DFT results

When the OH⁻ cleavage TS of the Cd-Te bond of the CdTe cluster model Cd(OH)(H₂O)₂-TeH in aqueous solution (3 further explicit waters, etchant at 1 mol/L, hydrolysis; at this point: Cd-Te breaks) is calculated with B3LYP-D4/C-PCM, the Cd–Te distance to the leaving group is 3.875 Å and the absolute value of the imaginary frequency is 42 cm⁻¹.